DFT results

At the r2SCAN+rVV10 level, SiH3(NMe2) adsorbed on bare β-Si3N4(0001) (coverage 0.67 per nm², intact) (remark: the surface is metastable, as it has a lower form; at best metastable, as a reacted form is lower in r2SCAN+rVV10) shows a deformation energy of the substrate of 0.54 eV, an E_def(adsorbate) of 0.46 eV, an interaction energy between the deformed adsorbate and the deformed surface of -3.26 eV and a nonlocal dispersion contribution to the adsorption energy of -0.40 eV.

At the r2SCAN+rVV10 level, Pt(MeCp)Me3 adsorbed on Si(100)-(2×1), with one H on each dimer atom (coverage 0.85 per nm², intact) shows a deformation energy of the substrate of 0.00 eV, an E_def(adsorbate) of 0.01 eV, an interaction energy between the deformed adsorbate and the deformed surface of -0.51 eV and a nonlocal dispersion contribution to the adsorption energy of -0.42 eV.